Calculated properties

Within rVV10, C8H7BrO2Ru (#2) (at p = 4 GPa) (remark: without LO-TO splitting) is found to have a highest optical phonon frequency at Γ of 3241 1/cm.

Within optB88-vdW, the lithium tantalum selenide LiTaSe2 (#194) (using the LiTaS2 cell parameters) (remark: without LO-TO splitting) is found to have a highest optical phonon frequency at Γ of 487 1/cm.